| Compound | Space group | System | Functional | Remark | Result |
|---|---|---|---|---|---|
| 4H-SiC | P63mc | B on C's site next to F on C's site, 4H polytype, charge +2, on the C site with 4 Si at 1.89 Å and the C site with 4 Si at 1.88 to 1.90 Å, atom: B with 4 Si at 1.84 to 1.97 Å, part of the defect | HSE06 ΔSCF on r2SCAN geometries | such values missed their lab check, which had only other elements | B 1s core-level binding energy shift relative to substitutional B on the Si site in charge state -1 -2.35 eV |
| AlMe2Cl adsorbed on bare amorphous InGaZnO4 | - | 0.86 intact molecules per nm² | r2SCAN+rVV10 | not checked against measurements; one small patch, and a learned potential made the glass; at best metastable, as a reacted form is lower in r2SCAN+rVV10 | adsorption energy relative to ½ [AlMe2Cl]2 -2.31 eV |
| gas-phase reaction SiCl3(NEtMe) → SiCl3(NHMe) + C2H4 | - | - | PBE0-D3(BJ) | not checked against measurements | ΔrH(298 K) 90.5 kJ/mol; molar reaction entropy Δ_rS_m at 298 K and 1 bar 169 J/(mol K) |
| P on Te's site in free-standing monolayer 2H-MoTe2 | - | - | HSE06 hybrid DFT | such values missed their lab check | charge-state transition level (0/-) referenced to the VBM 0.67 eV; charge-state transition level (0/-) under the CBM 0.90 eV; charge-state transition energy E(0/-1) on the absolute vacuum scale -4.54 eV |
| β-Si3N4 | P63/m | Si on N's site next to a vacancy of N, on the N site with 3 Si neighbours at a mean 1.73 Å and the N site with 3 Si neighbours at a mean 1.74 Å, net spin 0 μB at charge 0 and 1 μB at charge -1, in a metastable form at charge -1 | r2SCAN meta-GGA | one charge is never the lowest (negative U); such energies were too low in their lab check | vertical emission energy for radiative electron capture at charge state 0 1.18 eV; vertical photoionisation energy for electron release from charge state -1 2.64 eV; vertical luminescence energy for valence-band hole capture, initial defect charge -1 2.35 eV; vertical photoionisation energy for hole release from charge state 0 3.81 eV |
| adsorbed layer of H atoms on N/Ti-terminated TiN(100) | - | 1.07 nm² surface supercell | optB88-vdW//rev-vdW-DF2 | not checked against measurements; at best metastable in rev-vdW-DF2 | average formation energy per adsorbate with respect to H2 gas, 13.0 adsorbates/nm² 0.41 eV; average formation energy per adsorbate with respect to H2 gas, 20.5 adsorbates/nm² 0.50 eV; average formation energy per adsorbate with respect to H2 gas, 22.4 adsorbates/nm² 0.50 eV |
| Rh(111) bearing 1.0 terrace Cl per nm² | - | etch step *RhCl2 + *Cl → RhCl3(g) (the Rh is an adatom, and takes Cl from the terrace), surface unit cell of 0.99 nm² | rev-vdW-DF2//r2SCAN+rVV10 | not checked against measurements; a higher saddle may lie on the way; its electronic state is in doubt; r2SCAN+rVV10's magnetism here may be an artefact; the open-shell product is less sure | Ea,overall (largest rise from any state to a later one, incl. desorption) 5.16 eV |
| Si–O bond cleavage by H2O in the PSG cluster model Si(OH)3-OPO(OH)2 in aqueous solution | - | associative mechanism, in pure water, 3 extra water molecules treated explicitly | LC-ωPBE-D3(BJ)/SMD//B3LYP-D4 | this method missed its lab check; the change with temperature is unreliable | log10 of the per-bond transition state theory rate in s⁻¹ at 80 °C in pure H2O 6.2; log10 of the per-bond transition state theory rate in s⁻¹ at 160 °C in pure H2O 6.7 |
| α-quartz SiO2 | P3221 | Pb on Si's site, net spin 1 μB at charge -1 and 0 μB at charge -2 | HSE06 hybrid DFT | other motions may carry the capture; one vibration describes it poorly; such barriers missed their lab check, and real ones can be far lower | Eb (Marcus), electron capture, q = -1 0.14 eV |
| romarchite (tin monoxide) | - | Ba on the Sn site | DD-RSH-CAM | this method missed its lab check | single stable charge state of the dopant 0.00 e |
| gas-phase dissociative ionization e⁻ + Ni(allyl)2 → Ni(allyl)⁺ + allyl + 2 e⁻ | - | - | r2SCAN-D4//ωB97X-D3(BJ) | not checked against measurements | thermodynamic threshold energy at 0 K 10.27 eV |
| acetylacetone (enol) adsorbed on hydroxylated monoclinic HfO2(001), with 7.6 bridging OH per nm² | - | 0.95 intact molecules per nm² | RPBE-D3//r2SCAN+rVV10 | not checked against measurements; at best metastable, as a reacted form is lower in r2SCAN+rVV10 | adsorption energy, negative when adsorption is favourable -0.91 eV |
| Ru on Mo's site beside a vacancy of S in free-standing monolayer 2H-MoS2 | - | - | r2SCAN+rVV10 with spin–orbit coupling | such values missed their lab check | charge-state transition level (+/0) referenced to the VBM 0.23 eV; charge-state transition level (+/0) under the CBM 1.50 eV; charge-state transition energy E(+1/0) on the absolute vacuum scale -5.89 eV; charge-state transition level (0/-) referenced to the VBM 1.58 eV; charge-state transition level (0/-) under the CBM 0.14 eV; charge-state transition energy E(0/-1) on the absolute vacuum scale -4.54 eV |
| tetragonal (P4mm) PbTiO3(001) sandwiched between short-circuited V(001) electrodes | - | single-domain TiO2-terminated slab, 17 cation layers thick, bcc V constrained to the slab's in-plane lattice, abrupt contacts | r2SCAN+rVV10 | not checked against measurements; the electrode is strained by up to 7.9%; carriers spilled into the film in r2SCAN+rVV10, so barriers and fields reflect a pinned band edge, not the interface | ratio of the out-of-plane polarization in the middle of the film to that of the bulk 96 % |
| α-gallium nitride | - | F–H defect pair (F_{i}–H_{i}), charge +1, spin 1/2, about C1 symmetry, nucleus: Ga with 4 N at 1.90 to 1.94 Å, 1.9 Å from the atom with the most spin | DD-PBE0 on HSE06 geometries | a lower, rearranged state exists | nuclear quadrupole coupling constant (NQCC) of gallium-69 28.3 MHz; Voronoi spin population of the atom -0.002 electrons |
| bare Ru(0001) | - | reaction Ru(dmbd)(CO)3 → Ru(dmbd)(CO)2* + CO* (Ru(dmbd)(CO)3 = tricarbonyl(2,3-dimethylbutadiene)ruthenium) at a full inhibitor layer of acetic acid (bound by AcOH → C2H3O2* + ½ H2; 7.6 per nm²), less one molecule per cell,, 1.57 nm² cell, gas at 10 Pa | transition-state theory on rev-vdW-DF2//r2SCAN+rVV10 | not checked against measurements; a higher saddle may lie on the way; a spectator ligand has slipped on or left its metal; from a constrained structure, not a true saddle; the inhibitors move aside, over an unknown barrier; the product can fall back, so it assumes a further step that takes 1 s; with estimated vibrations | log10 of the net rate per site in s⁻¹ at 150 °C, for this reaction in the absence of competing ones -32.0; log10 of the net rate per site in s⁻¹ at 250 °C, for this reaction in the absence of competing ones -28.9; log10 of the net rate per site in s⁻¹ at 350 °C, for this reaction in the absence of competing ones -26.8 |
| amorphous hydrogenated silicon carbonitride (a-SiCN:H) containing 39 at.% hydrogen (Si36N22C28H54 model) | - | reaction Si-H + H2S → Si-SH + H2 of one molecule with one Si-H bond, at one 1.5 Å bond picked for a low product, with the attacked Si bonded to 1 H, 1 N and 2 C, and the leaving H to 1 Si | r2SCAN on r2SCAN+rVV10 geometries | not checked against measurements; the glass is a bond-switching model | pre-reactive complex energy relative to the separated reactants (free molecule and empty glass) -0.18 eV |
| gaseous In(tBu)2⁺ | - | singlet, cation of: bis(tert-butyl)indium | ωB97X-D3(BJ) | - | distance between the central In atom and a coordinating C atom 2.128 Å; carbon–indium–carbon angle 180 deg |
| P42/nmc tetragonal HfO2 containing 6.25% scandium and 6.25% tantalum on the metal sites | - | stress-free, Hf28Sc2Ta2O64 SQS supercell, one configuration | DFT (PBEsol) | the same calculation in r2SCAN+rVV10 missed its lab check | relative energy with respect to the ferroelectric Pca2_1 phase 71.0 meV per formula unit |
| [Ga(C2H8N2)(OH)(H2O)3]²⁺(aq) | - | octahedral, singlet, ligand bound by 2 amine N; ligand, in any protonation state: ethylenediamine | ωB97M-V/SMD//B3LYP-D4 with no outer waters | - | lowest Wiberg bond order from Ga to the ligand's amine N 0.42; highest Wiberg bond order from Ga to the ligand's amine N 0.43; Wiberg index W_Ga–OH 0.68; WBI(Ga–OH₂) 0.33 |
| cubic Ni2Mo3N | P4132, cubic | geometry optimized at the r²SCAN level | LAK + Boltzmann transport with a constant mean free path | the same calculation in r2SCAN missed its lab check; may not be converged | Hall carrier concentration nH at 295 K (from the magnitude of the mean RH) 2.55 ×10²² cm⁻³; Hall mobility per nm of mean free path at 295 K 0.571 cm2/V·s |
| monoclinic PdHfGe | P21/m, monoclinic | r2SCAN-relaxed structure, b < a < c | r2SCAN with spin–orbit coupling + Boltzmann transport with a constant relaxation time | the same calculation in r2SCAN missed its lab check on Hall coefficients for a constant mean free path; so anisotropic that a polycrystal's value can lie far from the mean | ordinary ⟨RH⟩ (295 K, B → 0, orientation average) 9.28 ×10⁻¹⁰ m³/C |
| the gas-phase reaction MoOF4 + Si(NH2)4 → MoO(NHSi(NH2)3)F3 + HF | - | second reactant: a molecular model of an amino group; surface modeled: silicon nitride | ωB97X-V | the new group bends back onto the metal, which a surface may not allow | Mo–N internuclear separation for the new bond in the first-listed product 1.93 Å; Mayer bond order of the new Mo-N bond in the first product 1.10; Hirshfeld charge of Mo in the first product 0.99 e |
| orthorhombic PtTiSi | Pnma, orthorhombic | r2SCAN-relaxed structure, b < a < c | r2SCAN with spin–orbit coupling + Boltzmann transport with a constant mean free path | the same calculation in r2SCAN missed its lab check | Hall carrier concentration nH at 295 K (from the magnitude of the mean RH) 0.131 ×10²² cm⁻³; Hall mobility per nm of mean free path at 295 K 4.36 cm2/V·s |
| amorphous Al2O3 with 7.2 F per nm² | - | reaction Al* + pyridine(g) → Al(py)* (py = pyridine) at a top Al atom (originally bonded to 2 O and 2 F), 1.11 nm² cell | r2SCAN+rVV10 | not checked against measurements; one patch of a glass that a learned potential made; the surface is metastable, as it has a lower form | ligand uptake energy (negative = exothermic) -1.94 eV |
| gaseous SiF(NH2) | - | name: amidofluorosilicon | ωB97M-V without VV10//ωB97X-D3(BJ) | not checked against measurements | rotationally averaged electronic polarisability in the static limit 5.97 Å^3 |
| [Co(P2O7)(H2O)4]2- in aqueous media | - | octahedral, quartet, ligand bound by 2 phosphoryl O; ligand, in any protonation state: pyrophosphate | B3LYP-D4/C-PCM with no outer waters | - | bond length from Co to the ligand's phosphoryl O 2.077 Å; shortest Co–O(aqua) bond length 2.151 Å; longest Co–O(H2O) bond 2.163 Å |
| displacement of 2 H2O from [Cu(H2O)6]²⁺(aq) by C2H4NO2⁻(aq) to form [Cu(C2H4NO2)(H2O)4]⁺(aq) | - | ligand, in any protonation state: glycinate | ωB97M-V/C-PCM//B3LYP-D4 with no outer waters | the same calculation in ωB97M-V/SMD missed its lab check | log10 of the stability constant at 25 °C 23.2 |
| rutile TiO2 | - | (100) film strained 50% of the way to the lattice of RhO2, space group Pnnm, the ideal rutile cell's axes | DFT-LDA | the same calculation in r2SCAN+rVV10 missed its lab check; functionals disagree on whether it's polar; r2SCAN+rVV10 missed a lab check of how strain shifts anatase's soft mode; undoped rutile TiO2 comes out much too soft | soft phonon frequency for polarization along a 100 1/cm; b-axis soft-mode frequency 109 1/cm; soft TO mode frequency for E ∥ c 25 1/cm; soft-mode fraction of the ionic dielectric constant along a 0.99; fraction of the b-axis ionic permittivity due to the soft mode 0.98; ratio of the soft-mode dielectric strength to the ionic permittivity along c 1 |
| all-(111) fcc Cu/rock-salt TaN/fcc Cu junction with 7 atomic planes of N-terminated TaN | - | bottom-up layer order, 13:9:13 surface meshes in the common cell, largest strain 1.5%, in-plane misorientation of close-packed rows 14° between layers 1 and 2 and 14° between layers 2 and 3, crystal axes of the two leads aligned | r2SCAN meta-GGA | an idealized interface; a layer is distorted or partly rebuilt | Bader charge per area on the lower Cu (positive = electron loss) 3.7 e/nm²; net Bader charge of the TaN normalised by interface area -6.6 e/nm²; net Bader charge per unit area of the upper Cu 2.9 e/nm² |
| gas-phase reaction HfCp2Cl2 + HOSiH2OSiH2OH → Hf(OSiH2OSiH2OH)CpCl2 + CpH | - | second reactant: a molecular model of a pair of neighbouring silanols; surface modeled: silica | ωB97X-D3(BJ) | - | H–C Mayer bond order in the second product (new bond) 0.92 |
| Pt_6 cluster on the clean MgO(100) surface | - | lowest-energy 3D or upright configuration | r2SCAN+rVV10 | - | d_min(Pt-Pt) in the cluster 2.39 Å; shortest bond length to surface O 2.11 Å; net Bader charge of the cluster -0.77 e; μ_spin(cluster), Hirshfeld 2.0 Bohr magnetons; adhesion energy relative to the free cluster frozen in its supported geometry (positive = bound) 5.94 eV |